DFT results

compound; symmetry; case; theory; remark; magnetic moment per atom [μ_B/atom]; expt.
perovskite O₃RuY; -; -; DFT (r2SCAN); -; 0.20; -
D03-ordered triiron aluminide; -; (001) plane strained biaxially by +2%, remaining dimensions unchanged; WC; -; 1.59; unstrained Fe3Al (Fm-3m): saturation moment per atom 1.3 μB
NiPt; R-3m; +2.25% biaxial strain in the (10-10) plane, other dimensions held; DFT-PBEsol; -; 0.49; unstrained NiPt (disordered, Fm-3m): saturation moment per atom 0.25 μB (disordered, vibrating sample magnetometer)
B₂Ru₂Tb; I4/mmm; -1.5% [110] uniaxial strain; HSEsol; -; 1.23; -
Co3Ge; Pm-3m; -; DFT-PBEsol; -; 0.65; -
Co₂PtTi; P4/mmm; (001) plane strained biaxially by -2.25%, remaining dimensions unchanged; mBEEF; doubtful; 0.48; -
Ag₃Fe₃O₄; R3̄m; -; PBEsol+SOC; not the ground state; 1.10; -
Cu₂Rh; Fd3̄m; -; DFT-PBEsol; -; 0.18; -